Within optB88-vdW//rev-vdW-DF2, H adatom on Mo(110) precovered with 6.8 N atoms per nm² (surface cell area 1.75 nm²) (remark: the same calculation in rev-vdW-DF2 missed its lab check on clean surfaces; the clean surface's cell may differ in width) is found to have an E<sub>ads</sub> − E<sub>ads</sub>(clean surface), positive if weaker of 0.14 eV.